Simulation summary

Task: estimate the DFT-r2SCAN result for tetragonal Fe-Zn compound Fe8Zn (space group I4/mmm).
Answer: volume per atom 11.9 Å³ per atom

Q: What does DFT-r2SCAN give for rhombohedral scandium hafnium nitride (Sc3Hf5N8) (space group R-3m)?
A: The volume per atom is 11.4 Å³ per atom.